DFT results

[LDA (VWN)] Fe₅SiAs in P4/mmm, No. 123: total magnetic moment per atom = 1.2 μB/atom
[PET-MAD-S 1.6 (machine-learned potential)] NbZrSb in I4/mmm, No. 139: minimum optical phonon frequency ω_min at the Γ point (imaginary modes negative) = 80.17 1/cm
[r2SCAN meta-GGA] CoFeMn₂Ba₂P₄ in C222, No. 21, at 6 GPa: unit-cell parameter a = 5.326 Å, b = 11.96 Å, lattice constant c = 5.327 Å, D_calc = 6.096 g/cm³, mean nearest-neighbour distance = 2.391 Å, shortest Co nearest-neighbour distance = 2.187 Å
[MS-PBEl] Ta₂GeSi₃ in Amm2, No. 38: cell volume per atom = 15 Å3/atom